A (11-20) slab of HfSiC2 (P3m1, no. 156) (d_slab = 5.0 Å) was studied in GLLB-SC, where its computed direct gap Eg,dir equals 1.648 eV.